Simulation summary

compound	case	method	result
prereactive complex in the gas-phase abstraction reaction of GeCl2 with SiH3 forming GeCl and SiH3Cl	2S+1 = 2	ωB97X-D3(BJ)	germanium–chlorine distance for the bond that the reaction cleaves 2.16 Å; Ge-Cl Mayer bond order (bond broken by the reaction) 1.04; Si–Cl separation for the bond created by the reaction 3.67 Å; Mayer bond order of the new Si–Cl bond made by the reaction 0.04
gaseous GeCl	-	PBE0-D3(BJ)	d_Ge-Cl (central atom-ligand bond) 2.172 Å; q_IAO of the central Ge 0.29 e; QTAIM charge on the central Ge 0.58 e